Experiment gives unstrained LiNbO3 (R3c) a smallest direct gap of 4.3 eV (single crystal, 298 K, direct transition). ferroelectric LiNbO3 (-2% strain applied along the [1-100] axis) was studied in LDA, where its theoretical smallest direct gap equals 3.443 eV.